When tetragonal Cs4CuNaO2Se (P4/mmm, #123) is calculated with r²SCAN+rVV10, the shortest Cu–O distance is 1.79 Å, the shortest Na–O distance is 2.19 Å, the shortest Cs–O distance is 3.01 Å and the shortest Cs–Se distance is 3.63 Å.
When triclinic Cr2N7Sr5 (P-1, #2) is calculated with DFT (r2SCAN), the shortest Cr–N distance is 1.71 Å and the shortest Sr–N distance is 2.55 Å.
We ran r²SCAN+U on FeP3O9 (P212121) and found that its shortest P–O distance is 1.48 Å and its shortest Fe–O distance is 1.98 Å.
When monoclinic Cs2Hg2NpSe5 (P2/c, #13) is calculated with r²SCAN+rVV10, the shortest Hg–Se distance is 2.52 Å, the shortest Np–Se distance is 2.85 Å and the shortest Cs–Se distance is 3.52 Å.